Computed values

Compound & Space group & Case & Theory & Remark & Result \\
\hline
free-standing Hf0.5Zr0.5O2 slab (parent phase: polar orthorhombic Pca21, orientation: (011), cation layers: 8) & - & polar c axis, alternate Hf and Zr layers, O-rich positive face and O-poor negative face, 1 O²⁻ added and 1 O²⁻ removed respectively per 37 Å² cell & HSE06 on r2SCAN+rVV10 geometries & not checked against measurements; the bare film is only metastable; it may have no barrier to the lower form; only metastable & ionization potential change ΔI compared with the bare slab (bulk valence band top to vacuum level, both faces averaged) 0.21 eV \\
O vacancy with added F near the interface of amorphous SiO2 on monolayer MoS2 & - & 1.8 Å from interface 1 on the amorphous SiO2 side & TASK & one site in one model; includes a wider rearrangement of the stack; the same calculation in HSE06 missed its lab check & CTL (+1/0) referenced to the VBM of single-layer MoS2 1.16 eV \\
B grain-boundary diffusion in fcc Ir along the Σ5 (210)[001] symmetric tilt boundary & - & - & PBEsol & the same calculation in r2SCAN missed its lab check & energy penalty for substitutional occupancy by B relative to its most stable state there 1.14 eV; interstitial B energy relative to the most stable B site there 0.00 eV \\
hexagonal ruthenium metal & P6_3/mmc & fully relaxed (11-22)[-1-123] shear deformation & r²SCAN & - & lowest phonon frequency at 7% shear strain (small-supercell wavevectors, translational modes excluded, negative if imaginary) 1.42 THz \\
isolated V atom on substrate-free 1H-WSe2 single layer with two side-by-side through-thickness Se divacancies & - & relaxed adsorption geometry & r2SCAN+rVV10 & this method missed its lab check & out-of-plane distance from the centre plane of the sheet 1.53 Å \\
β-gallium(III) oxide & - & defect pair of a missing Ga atom and substitutional N on the O site, Ga site: 4-fold O coordination, mean distance 1.84 Å, O site: 3-fold Ga coordination, mean distance 1.87 Å, net moment 0 μB (q = -2) and 1 μB (q = -3) & HSE06 & one charge is never the lowest (negative U); a lower electronic state was found; the pair isn't bound at some charges; other motions may carry the capture; one vibration describes it poorly; the host also self-traps holes; from an extrapolated curve; such barriers missed their lab check, and real ones can be far lower & Marcus hole-capture barrier, q = -3 0.00 eV \\
aqueous-phase rupture of the Ge–Si linkage in GeH(SiH3)2-SiH3, a cluster mimicking SiGe, by OH⁻ in the presence of N(CH3)4⁺ & - & 3 extra explicit H2O, [preassociated etchant] = 1 M, direct route, no adduct & LC-ωPBE-D3(BJ)/SMD//B3LYP-D4 & this method missed its lab check & complexation free energy at 25 °C (reactant complex minus separated reactants) 25.7 kJ/mol; Gibbs free energy ΔG of transition state 1 (where Ge–O forms, Ge–Si breaks and H is transferred) relative to the reactants at infinite separation at 25 °C 119.9 kJ/mol; free energy at 25 °C of the bond-cleaved intermediate with a new group on the centre, relative to the isolated reactants 122.7 kJ/mol; G(TS2) − G(separated reactants) for H transfer at 25 °C 127.9 kJ/mol; ΔG_PC relative to isolated reactants (T = 25 °C) 36.7 kJ/mol \\
theta-aluminum oxide & - & defect pair of substitutional F on the O site and substitutional F on the O site, charge -1, spin 1/2, on the O site with 3 Al at a mean 1.83 Å and the O site with 3 Al at a mean 1.79 Å, about C1 symmetry, nucleus: Al with 2 O at 1.83 to 1.87 Å, 1 F at 1.98 Å and 1 Al at 2.46 Å, with the most spin & DD-PBE0 on HSE06 geometries & the isotropic part lacks core polarization & isotropic component of the aluminum-27 hyperfine interaction 31.7 MHz; b(²⁷Al) = (A_∥ − A_iso)/2 32.8 MHz \\